DFT results

r2SCAN+U run on MnFeNbO6 [R3, no. 146], element: Li finished: mean binding energy of Li in the voids = 3.51 eV per atom, mean voltage on filling with Li = 3.51 V, swelling on filling with Li = 2.4 %, energy above rivals once filled with Li = 52 meV per atom, mean voltage of filling it with Li = 3.51 V
r2SCAN+rVV10 run on LaCBr [C2/m, no. 12] finished: bulk elastic modulus = 29 GPa
r2SCAN+rVV10 run on CsTiCl3 [P63/mmc] finished: computed bandgap = 0.79 eV
r2SCAN meta-GGA run on Nb3Hg [Pm-3n, no. 223] finished: highest magnetic moment on any atom = 0.13 μB, saturation magnetisation μ_0M_s = 0.10 T, magnitude of the spin polarisation P at the Fermi energy = 24 %, ferromagnetic stabilization energy relative to the lowest competing magnetic order = 1 meV per magnetic atom
r2SCAN meta-GGA run on Ca3IrPd2In3 [P-62m, no. 189], without spin polarization finished: ΔHf = -0.69 eV/atom
optB86b-vdW run on LuOCl [P4/nmm, no. 129] finished: computed bandgap = 5.00 eV
r2SCAN+rVV10 run on BiAuOI2 [Cmme, no. 67] finished: ΔHf = -0.66 eV/atom
r2SCAN meta-GGA run on Cs4Al6O11 [C2/m] finished: computed lowest direct bandgap = 4.47 eV